With GGA-PBEsol, we obtain for Cs2Fe4Sb3P (Amm2) a Sb–neighbour distance averaged over the 4 closest atoms of 2.502 Å.

Calculations on strontium platinum antimonide (SrPt4Sb6) (C2/c) with r²SCAN yield a Sb–neighbour distance averaged over the 4 closest atoms of 2.698 Å.

Calculations on Mg2Ge2PSb3 (C2) with HSE yield a Sb–neighbour distance averaged over the 4 closest atoms of 2.728 Å.

With HSE, we obtain for CuSbS3 (C2/m) a Sb–neighbour distance averaged over the 4 closest atoms of 2.366 Å.